When orthorhombic Zr<sub>3</sub>Rh<sub>2</sub>PdZn<sub>2</sub>Al (Amm2, #38) is calculated with r²SCAN, the K<sub>0</sub> is 149 GPa.

We ran r²SCAN on tetragonal NbFeIrPt (I-4m2, #119) and found that its K<sub>0</sub> is 253 GPa.

When monoclinic K<sub>2</sub>SnCl<sub>6</sub> is calculated with r2SCAN+rVV10, the K<sub>0</sub> is 16 GPa. When K2SnCl6 (Fm-3m) is measured, the bulk modulus is 14.3 GPa.

When tetragonal Sr<sub>2</sub>Cu<sub>6</sub>P<sub>5</sub> (I4/mmm, #139) is calculated with r²SCAN, the K<sub>0</sub> is 99 GPa.

When orthorhombic Ca<sub>2</sub>SiN<sub>2</sub> (Cmce, #64) is calculated with r²SCAN, the K<sub>0</sub> is 91 GPa.

We ran r²SCAN on Y3Pt8Ag (R3m) and found that its K<sub>0</sub> is 174 GPa.

We ran r2SCAN+U on triclinic perovskite BiNiO<sub>3</sub> and found that its K<sub>0</sub> is 126 GPa.

When trigonal AgSb(PO<sub>4</sub>)<sub>2</sub> (P-3, #147) is calculated with r²SCAN, the K<sub>0</sub> is 40 GPa.

We ran r²SCAN on orthorhombic ordered Ta<sub>0.25</sub>Nb<sub>0.75</sub>C (Cmmm, #65) and found that its K<sub>0</sub> is 319 GPa.

When rhombohedral Hf<sub>3</sub>Ni<sub>8</sub>Ga (R3m, #160) is calculated with r²SCAN, the K<sub>0</sub> is 191 GPa.

We ran r2SCAN+rVV10 on RbCdAuS2 (Pcca) and found that its K<sub>0</sub> is 25 GPa.

When tetragonal ZrCo<sub>2</sub>Ga<sub>5</sub> (I4/mmm, #139) is calculated with r²SCAN, the K<sub>0</sub> is 125 GPa.

We ran r²SCAN on tetragonal CaMgAgSn<sub>2</sub> (I-4m2, #119) and found that its K<sub>0</sub> is 51 GPa.

When hexagonal Mg<sub>4</sub>In<sub>3</sub> (P6<sub>3</sub>/m, #176) is calculated with r²SCAN, the K<sub>0</sub> is 44 GPa.

When cubic BaLaRh<sub>4</sub> (F-43m, #216) is calculated with r²SCAN, the K<sub>0</sub> is 126 GPa.

We ran r2SCAN+rVV10 on wurtzite HgS (P63mc) and found that its K<sub>0</sub> is 62 GPa. In experiments on HgS (phase not stated), the bulk modulus is 68.6 GPa.